First-principles data

## low-density amorphous InGaZnO4 (4.75 g/cm³), In atom (bonded to 5 O; to 4 O without the defect; 2.65 Å from the defect) at interstitial H (charge -1; as a hydroxyl; nearest metals Zn at 2.4 Å, In at 2.7 Å, In at 2.8 Å, Zn at 2.9 Å and In at 2.9 Å)
LAK on r2SCAN geometries results
remark: such values missed their lab check, which had only other elements; a learned potential made the glass; metals trap two of the electrons, and in HSE06 such forms are almost never as stable as charge +1; includes a lasting rearrangement of the glass
¹¹⁵In C_Q: 73 MHz